With r2SCAN on r2SCAN+rVV10 geometries, we obtain for a surface Mo atom (bonded to H and 10 Mo, and to C and Si of the adsorbate; 0.1 Å above the adsorbate-free surface's top heavy atom; one of 2 alike) beside the adsorbed product of the step SiMe3(NMe2) → SiMe3* + NMe2* on adsorbate-free Mo(110) (adsorption density 0.89 nm⁻²) (remark: the product may have lower forms) an initial-state Bader charge of Mo (no core hole) of 0.11 e and a Bader charge of Mo with the core hole (hole charge included) of -0.33 e.